| Formula | Space group | System | Functional | Remark | WF [eV] |
|---|---|---|---|---|---|
| Sc2SeS | P63/mmc | (11-20) surface, 5.5 Å film | DFT-HSE06 | - | 2.82 |
| MgAg2Cu intermetallic | Fm-3m | (110) face, 4.4 Å thick film | DFT-PBEsol | doubtful: the k-mesh, or the interpolation on it, may be too coarse | 4.19 |
| AuCu2Zn | Pmm2 | (110) surface, 6.5 Å film | DFT-PBEsol | - | 4.88 |
| AgCuIn2Bi2 intermetallic | F222 | (110) face, 7.2 Å thick film | DFT-PBEsol | - | 4.13 |
| Ni3Ge | I4/mmm | (100) surface, 9.0 Å film | DFT-HSE06 | - | 4.73 |
| URuB4 (uranium ruthenium boride) | Cmmm | (010) face, 9.3 Å thick film | DFT-PBEsol | - | 3.21 |
| CuZn8 | I4/mmm | (100) surface, 8.0 Å film | HSE12s | - | 4.13 |
| Nb2Fe intermetallic | I4/mmm | (100) face, 4.7 Å thick film | N12 | - | 3.60 |
| LaZnAs2 (lanthanum zinc arsenide) | - | (100)-oriented film, ca. 8 Å thick, in the ordered crystal's own setting | vdW-DF-cx | - | 3.94 |
| CoAu2AgIn | P3m1 | (11-20) surface, 4.3 Å film | HISS | doubtful: the cells may differ in a second way, such as a distortion that only some of them made, so their differences needn't come from the stated change | 4.20 |
| SrAs (strontium arsenide) | Immm | (100) face, 6.9 Å thick film | rev-vdW-DF2 | - | 3.22 |
| La8Zn | I4/mmm | (110) surface, 15.1 Å film | r2SCAN+SOC | - | 2.89 |
| Ru2RhNi2Al5 | P4mm | (110) surface, 6.3 Å film | DFT-PBEsol | - | 4.82 |
| La3Ta2N6 (lanthanum tantalum nitride) | I4/mmm | (101) face, 4.0 Å thick film | DFT-PBEsol | - | 2.26 |
| YCu3P2 (yttrium copper phosphide) | P-3m1 | (11-20) face, 5.9 Å thick film | DFT-PBEsol | - | 4.33 |
| ScCu4P2 | R-3m | (11-20) surface, 9.8 Å film | MGGAC | - | 4.47 |
| TiTaMo4 intermetallic | Cmmm | (010) face, 19.1 Å thick film | rev-vdW-DF2 | - | 3.42 |
| BaGa2Ge2 (barium gallium germanide) | P-3m1 | (10-11) face, 13.4 Å thick film | DFT-PBEsol | - | 3.54 |
| Zr3PtPd2Zn3 intermetallic | P-62m | (10-10) face, 18.5 Å thick film | DFT (LDA) | - | 3.66 |
| Pt2Ag3 intermetallic | I4/mmm | (101) face, 11.0 Å thick film | r2SCAN+SOC | - | 4.67 |
| La2GaTe (lanthanum gallium telluride) | R-3m | (11-20) face, 6.5 Å thick film | DFT-PBEsol | - | 2.85 |
| YAgSn intermetallic | P63mc | (10-10) face, 4.0 Å thick film | DFT-PBEsol | - | 4.20 |
| HfRhPtIn intermetallic | - | (100)-oriented film, about 8 Å thick, with lead in place of the outermost indium | mBEEF | - | 4.37 |
| Zr4VN4 (zirconium vanadium nitride) | I4/m | (101) face, 7.6 Å thick film | DFT-PBEsol | - | 3.17 |
| NbTe5 (niobium telluride) | Cmcm | atomically thin sheet, number of layers: 1 | rVV10 | - | 4.35 |
| Rh4Pt5 intermetallic | - | (110)-oriented film, film thickness ~12 Å, {100}-oriented with respect to the parent cubic axes, Pd in place of the outermost Pt | DFT (LDA) | - | 5.33 |
| SrAgCu2Sb2 (strontium silver copper antimonide) | P-3m1 | (10-10) face, 15.2 Å thick film | DFT-r2SCAN | - | 4.45 |
| MgCu2In | P63/mmc | (10-10) surface, 11.3 Å film | mBEEF | - | 3.99 |
| CaPt4Ge2 (calcium platinum germanide) | P42/mnm | (001) face, 7.9 Å thick film | DFT-PBEsol | - | 4.51 |
| Bi3SbTe6(010) surface | P21/m | 6.5 Å thick film | HISS | doubtful: the run may have ended in a false, metastable or unconverged electronic or spin state | 4.25 |
| ZrAu2 | I4/mmm | (100) surface, 3.5 Å film | BEEF-vdW | - | 4.93 |
| Ca4Mg intermetallic | P-421c | (001) face, 11.5 Å thick film | HISS | doubtful: the k-mesh, or the interpolation on it, may be too coarse | 2.83 |